First-principles data

Formula  Symmetry  System  measured  Functional  Remark  Result
C9H11AlO2S  P-1  -  -  r2SCAN+rVV10  -  mean electron effective mass 4.10 m_e
Ta2Pt  Fmmm  -  -  r²SCAN  -  shear modulus 55.1 GPa; Young's modulus 154 GPa; Poisson ratio 0.39; density 18.3 g/cm³; hydrostatic bulk modulus 239 GPa; universal anisotropy index 5.2
K2BiInS4  P2/m  -  -  r2SCAN+SOC  -  valence spin splitting 0.00 meV; valence spin splitting coefficient α 0.00 eV Å; conduction spin splitting 0.00 meV; conduction spin splitting coefficient α 0.00 eV Å
CaMoSbO6  C2/c  -  -  r2SCAN+U  -  field gradient Vzz (Ca) 2.01 ×10²¹ V/m²; field gradient's asymmetry (Ca) 0.73; quadrupole coupling size (Ca) 1.98 MHz; highest NQR line (Ca) 0.400 MHz; field gradient Vzz (Mo) 7.66 ×10²¹ V/m²; field gradient's asymmetry (Mo) 0.38
AgCuTiTe3  C2/m  -  -  r2SCAN+rVV10  -  bulk modulus 47 GPa
MoRhIr6  P-6m2  -  -  r²SCAN  -  volume 14.3 Å³/atom
BaPu2Cl8  P-1  -  -  HSE06  -  calculated least direct gap 3.40 eV
Y6Sn2BiSe3  C2/m  -  -  r2SCAN+rVV10  -  field gradient Vzz (Bi) 4.95 ×10²¹ V/m²; field gradient's asymmetry (Bi) 0.15; quadrupole coupling size (Bi) 50.5 MHz; highest NQR line (Bi) 8.40 MHz
Cs2CO3  Pnma  -  Cs2CO3 (P21/c): density = 4.24 g/cm³  r²SCAN  elastically unstable  density 4.12 g/cm³
AuS2O6F2  P-1  -  -  r2SCAN+rVV10  -  electron density of states mass 12 m_e; effective density of conduction states at 300 K 9.9e+20 per cm³; distance to the next conduction band of its spin 2.48 eV; hole mass 21 m_e; hole density of states mass 18 m_e; effective density of valence states at 300 K 2e+21 per cm³
KSn2  P6_3/mmc  119Sn nuclear gamma resonance (NGR) spectrum  -  r²SCAN  -  mean isomer shift against CaSnO3 or SnO2 2.55 mm/s
Sc2Co2Ge  Immm  -  -  r²SCAN  -  bulk modulus 118 GPa